DFT results

crystal; case; theory; remark; result
fluorinated m-HfO2(001) with 7.6 bridging F/nm²; "Cl atom (bonded to Ti; Cl-Ti 2.17 Å) of intact adsorbed TiCl4, coverage 0.95 per nm²"; r²SCAN ΔSCF on r²SCAN+rVV10 geometries; "its lab check passed, but had no case like this; one of several forms of this termination; the surface is metastable, as it has a lower form"; core-level Cl 2p3/2 binding energy (from the vacuum level of the adsorbate-free surface, calibrated to one measured line) 204.77 eV
Ir(111)-(2×2) with 0.25 ML of O in fcc sites; "Cl atom (bonded to Mo, and to Ir of the surface; Cl-Mo 2.54 Å, Cl-surface Ir 2.41 Å) of intact adsorbed MoOCl4, coverage 0.98 per nm²"; PBEsol ΔSCF on r²SCAN+rVV10 geometries; "its lab check passed, but had no case like this; at best metastable, as a reacted form is lower"; core-level Cl 2p3/2 binding energy (from the Fermi level, calibrated to one measured line) 198.27 eV
fluorinated wurtzite ZnO(10-10), with 11.9 F per nm²; Cl atom (bonded to 2 Zn of the surface) of reacted TaCl5 (split into Cl4Ta (on F, O and Zn) and Cl (on Zn)), coverage 0.75 per nm²; HSE06 ΔSCF on r²SCAN+rVV10 geometries; "its lab check passed, but had no case like this; the surface is metastable, as it has a lower form; other products may be lower"; core-level Cl 2p3/2 binding energy (from the vacuum level of the adsorbate-free surface, calibrated to one measured line) 205.59 eV
(101)-oriented α-cristobalite SiO2 with 4.9 × 10¹⁴ surface Cl atoms/cm²; "surface Cl atom (bonded to O of the adsorbate; 0.6 Å above the adsorbate-free surface's top heavy atom) beside reacted O3 (turned into ClO3 (with Cl from the slab, on Si)), coverage 0.61 per nm²"; PBEsol ΔSCF on r²SCAN+rVV10 geometries; "its lab check passed, but had no case like this; other products may be lower; less sure, as electrons probably drifted into a level that the hole pulls down"; core-level Cl 2p3/2 binding energy (from the vacuum level of the adsorbate-free surface, calibrated to one measured line) 205.61 eV